DFT results

1. HfCs2BrCl4I (I4mm): HSE06 formation energy per atom -2.0 eV per atom
2. AlCu4Y5 (P4/mmm): PBEsol lowest q = 0 optical phonon frequency ν_opt (minus sign if imaginary) 48.58 cm^-1
3. Sr2AsCl (R-3m): PBEsol+D3(BJ) formation energy per atom -1.9 eV per atom
4. SnMnSe4 (C2/m): PBEsol+SOC electronic density of states near the Fermi level (within about 0.2 eV) 0.264 states/eV per atom, largest single-site spin moment (m_max) 3.020 Bohr magnetons, largest orbital moment magnitude on any atom 0.036 Bohr magnetons
5. Hf4SbAs2P (P-6m2): r2SCAN+SOC electronic density of states near the Fermi level (within about 0.4 eV) 0.279 states/eV per atom
6. AgAu4Pt (Cmc21): EAM (force field) polycrystalline shear modulus in the Voigt-Reuss-Hill approximation 31.86 GPa, aggregate Young's modulus Y (VRH) 89.60 GPa, Voigt-Reuss-Hill Poisson ratio ν_VRH 0.406, aggregate compressional wave velocity V_P 3.330 km/s, polycrystalline transverse sound velocity 1.323 km/s, θ_D from the mean sound velocity 175.0 K
7. Al3NiCo (Imm2), (010) facet, 5.5 Å slab: PBEsol electronic density of states near the Fermi level (within about 0.2 eV) 0.833 states/eV per atom, spin polarisation near the Fermi level -22.82 %, largest single-site spin moment (m_max) 1.007 Bohr magnetons
8. Zn2CdBe3Te6 (P3m1), Br substitutional on Te (site 2 of 6), site fraction 1/24: HSE06 calculated energy separation between the highest filled and lowest empty states 0.000 eV
9. Al2CaTe4 (I422), Sb substitutional on Te, site fraction 1/16: HSE06 calculated energy separation between the highest filled and lowest empty states 0.857 eV, total spin moment per cell 1 Bohr magnetons, largest single-site spin moment (m_max) 0.450 Bohr magnetons
10. Ni4CaSb2 (I4/mcm), (101) facet, 13.5 Å slab: HSE06 (remark: doubtful: it includes the strain energy of another functional's geometry) E_surf 1.3 J/m²
11. MoNbN2 (Pmma), neutral N vacancy defect (next to 4 Mo and 2 Nb), supercell size: 32 atoms: r2SCAN+SOC electronic density of states near the Fermi level (within about 0.4 eV) 0.408 states/eV per atom
12. β-Ge3N4 (P63/m), Ni substituting for Ge, 1 in 18: DD-RSH-CAM calculated energy separation between the highest filled and lowest empty states 1.114 eV, total spin moment per cell 4 Bohr magnetons, largest single-site spin moment (m_max) 2.277 Bohr magnetons
13. MnS2 (manganese disulfide) (Pm): HSE06 electronic density of states near the Fermi level (within about 0.4 eV) 0.057 states/eV per atom, largest single-site spin moment (m_max) 3.240 Bohr magnetons; vs measured: MnS2 (pyrite, Pa-3): ordered moment 5 μB (for Mn)
14. VTe2 (vanadium ditelluride) (P-3m1), Sn substitutional on vanadium, site fraction 1/9: r2SCAN+rVV10 electronic density of states near the Fermi level (within about 0.4 eV) 0.679 states/eV per atom, spin polarisation near the Fermi level 48.36 %, total spin moment per cell 11.97 Bohr magnetons, largest single-site spin moment (m_max) 1.832 Bohr magnetons
15. Ni2Co6Fe, (001) slab, thickness: approx. 10 Å, indexing: ordered cell, substitution: Pd for outermost Co: LDA magnetization M 1.2 μ_B/atom
16. GaAu2Mg (P63/mmc), In substitutional on Ga, site fraction 1/8: HSE06 substitution energy 0.2 eV